Computed values

Task: estimate the HSE06 result for a cubic Si(110)/tetragonal Si₃Ge(112) [diamond structure (110)] heterostructure (remark: not checked against measurements).
Answer: valence offset (film less substrate) -0.26 eV and conduction offset (film less substrate) 0.03 eV
Experimentally, the interface of Si with Si0.75Ge0.25 has a conduction band offset of 0 eV (in size, film, strained, on unstrained Si (y = 0), error 60 meV, in situ x-ray photoemission). Experimentally, the interface of Si0.75Ge0.25 with Si has a valence band offset of 0.13 eV (Si0.75Ge0.25's edge is the higher).

Task: estimate the r2SCAN+rVV10 with HSE06 band edges result for a hexagonal BeO(10-10)/cubic LaN(100) heterostructure.
Answer: valence offset (film less substrate) -3.78 eV and conduction offset (film less substrate) 5.18 eV

Task: estimate the r2SCAN+rVV10 with HSE06 band edges result for a rhombohedral KNdS₂(10-14)/orthorhombic PtGeSe(010) heterostructure (remark: 4f levels left out).
Answer: valence offset (film less substrate) -0.84 eV and conduction offset (film less substrate) 1.34 eV

Task: estimate the r2SCAN+rVV10 with HSE06 band edges result for a cubic TiPtSn(110)/cubic LaAlO₃(110) heterostructure.
Answer: valence offset (film less substrate) 3.58 eV and conduction offset (film less substrate) -0.09 eV

Q: What does HSE06 give for I-42d CdSnAs2(110) on I-42d CdSnP2(110) (remark: not checked against measurements)?
A: The valence offset (film less substrate) is 0.42 eV and the conduction offset (film less substrate) is -0.60 eV.

Q: What does r2SCAN+rVV10 with HSE06 band edges give for a tetragonal NbO₂(100)/rhombohedral RbSmO₂(0001) heterostructure (remark: 4f levels left out)?
A: The valence offset (film less substrate) is -0.38 eV and the conduction offset (film less substrate) is -3.75 eV.

Task: estimate the r2SCAN+rVV10 with HSE06 band edges result for a tetragonal Bi₂O₂Se(101)/rhombohedral SrUO₄(01-12) heterostructure.
Answer: valence offset (film less substrate) 2.22 eV

Q: What does r2SCAN+rVV10 with HSE06 band edges give for P21/c La2SiO5(010) on C2/m Zn2V2O7(021)?
A: The valence offset (film less substrate) is 0.60 eV and the conduction offset (film less substrate) is 3.39 eV.

Q: What does HSE06 give for a chalcopyrite CuAlTe₂(110)/tetragonal CdSnAs₂(110) heterostructure (remark: not checked against measurements)?
A: The valence offset (film less substrate) is -0.06 eV and the conduction offset (film less substrate) is 1.87 eV.

Q: What does r2SCAN+rVV10 with HSE06 band edges give for Pnma MgB4(101) on F-43m AlSb(110)?
A: The valence offset (film less substrate) is 0.59 eV and the conduction offset (film less substrate) is -0.29 eV.

Task: estimate the r2SCAN+rVV10 result for a cubic CdS(100)/tetragonal CdGeAs₂(100) heterostructure, coincidence cell 3 (remark: not checked against measurements).
Answer: valence offset (film less substrate) -1.60 eV and conduction offset (film less substrate) -0.20 eV

Q: What does r2SCAN+rVV10 with HSE06 band edges give for R-3 MgPSe3(0001) on Pbcn CaB2O4(001)?
A: The valence offset (film less substrate) is 0.54 eV and the conduction offset (film less substrate) is -3.68 eV.